Compound	Space group	Case	Functional	Remark	Result
monoclinic TiSn₂TaSe₃S₅	Pm, monoclinic	-	rev-vdW-DF2	-	near-Fermi-level density of states (DOS, window half-width ≈ 0.4 eV) 0.286 states/eV per atom; enthalpy of mixing ΔH_mix from the P2/m end members TiSn₂TaS₈ and TiSn₂TaSe₈ 0.974 meV atom⁻¹
MgCo6AsP3	P-6m2	Mn substituting for Co (4-fold site), 1 in 18	r²SCAN	doubtful: the reference from which the result counts may be unsound	ΔE_sub 0.59 eV